PBEsol gives Ga6N4PAs (P3m1, trigonal) a Voigt–Reuss–Hill shear modulus of 66.15 GPa, an isotropic Young's modulus in the Voigt–Reuss–Hill (VRH) scheme of 168.4 GPa, an elastic stiffness constant C11 of 213.3 GPa, an elastic stiffness constant C12 of 72.10 GPa, an elastic stiffness constant C13 of 71.55 GPa and an elastic stiffness constant C33 of 259.9 GPa.